{"compound": "chlorine-passivated silicon (001) surface with 2×1 periodicity", "system": "reaction Ge2H6(g) + Cl* → GeH3* + GeH3Cl(g) (exchange with a surface group; the two bonds swap partners) at a surface Si atom, 2.36 nm² cell", "method": "transition-state theory on RPBE//r2SCAN+rVV10", "remark": "not checked against measurements", "log10 of the gas-surface reaction rate in s⁻¹ per free site at a reactant gas pressure of 1 Torr and 400 °C": -23.8, "log10 of the gas-surface reaction rate in s⁻¹ per free site at a reactant gas pressure of 1 Torr and 600 °C": -18.0, "log10 of the gas-surface reaction rate in s⁻¹ per free site at a reactant gas pressure of 1 Torr and 800 °C": -14.3, "log10 of the gas-surface reaction rate in s⁻¹ per free site at a reactant gas pressure of 1 Torr and 1000 °C": -11.7}